First-principles data

GGA-PBE run on Ba2 O9 Sr1 Ti3 [No. 65], at 8 gigapascals finished: volume = 12 Å³ per atom
GGA-PBEsol run on double perovskite Ba2ScNbO6 [Fm-3m], +1.6% biaxial strain in the (001) plane, other dimensions held finished: mean distance to the nearest neighbour = 2.198 Å, shortest distance from Sc to its first shell of neighbours = 2.102 Å, longest distance from Sc to its first shell of neighbours = 2.148 Å
GGA-PBEsol run on TaNbP2 [Imm2] finished: formation energy = -1.1 eV per atom
GGA-PBEsol run on CsCl-type CoSi [Pm-3m] finished: volume = 10 Å³ per atom